Computed values

## Be2Zn2TeSe3 (space group C2)
hybrid DFT (HSE06) results
atomic volume: 21 Å³/atom

## tetragonal CIn₄N₂O (space group I4̄2m, #121)
HSE12s results
atomic volume: 16 Å³/atom

## monoclinic As₃B₄P (space group Cm, #8)
DFT (PBEsol) results
atomic volume: 13 Å³/atom

## monoclinic Bi₃Cd₃Ga₃S₂Se (space group Cm, #8)
DFT-LDA results
atomic volume: 28 Å³/atom